Within r2SCAN meta-GGA, palladium at the iridium position (Pd$_\text{Ir}$) in Ca-Nb-Ir compound CaNb$_2$Ir$_2$ (I4/mmm, #139) (1 of 10 replaced) is found to have a density of electronic states g(E) within roughly 0.4 eV on either side of the Fermi level of 0.528 states/eV per atom. A neutral germanium-on-silicon antisite defect (Ge$_\text{Si}$) (site 4 of 4) in C1 Ge7 Si4 (Cm, #8) (periodic cell with 36 atoms) was studied in HSE12, where its density of electronic states g(E) within roughly 0.4 eV on either side of the Fermi level equals 0.028 states/eV per atom. Lanthanum at the strontium position (La$_\text{Sr}$) in infinite-layer SrCuO$_2$ (1 of 8 replaced) was studied in r2SCAN meta-GGA, where its density of electronic states g(E) within roughly 0.4 eV on either side of the Fermi level equals 0.166 states/eV per atom. Within r2SCAN meta-GGA, magnesium at the silver position (Mg$_\text{Ag}$) (site 2 of 4) in Ag-Cu compound Ag$_4$Cu$_5$ (P3m1, #156) (x_Mg = 6.25%) is found to have a density of electronic states g(E) within roughly 0.4 eV on either side of the Fermi level of 0.272 states/eV per atom.